Crystal, Space group, Case, Theory, Remark, Result
MgCd3Hg3Te7, Cm, "neutral Te-on-Hg antisite (site 3 of 3), 42-atom cell, from the pure elements", HSE, doubtful: it includes the strain energy of another functional's geometry, formation energy 1.97 eV
(001)-oriented As2 Ca1 Co4 surface, P4_2/mnm, slab thickness = 9.0 Å, HSE, -, electronic density of states near the Fermi level (within about 0.2 eV) 0.067 states/eV per atom; spin polarisation of the electronic states near the Fermi level 98.38 %
Al4 Cu3 Mn1, P4/mmm, "neutral Mn-on-Cu antisite (next to 8 Al and 6 Cu), supercell size: 32 atoms", GGA-PBEsol, -, electronic density of states near the Fermi level (within about 0.4 eV) 0.476 states/eV per atom; spin polarisation of the electronic states near the Fermi level -39.98 %; net spin magnetisation per cell 6.523 Bohr magnetons; maximum local spin moment 1.643 Bohr magnetons
Ga4P2AsSb, P2221, "Si substituting for As, 1 in 4", r²SCAN, -, a-axis length 5.690 Å; unit-cell edge length b 11.33 Å; lattice parameter c 5.652 Å; average nearest-neighbor distance at the 4-coordinate dopant site 2.379 Å; relative variation of the volume per atom -0.271 %